First-principles data

ZrSnSi$_{2}$Se$_{6}$ (No. 146) | r2SCAN+rVV10 | formation enthalpy: -0.76 eV per atom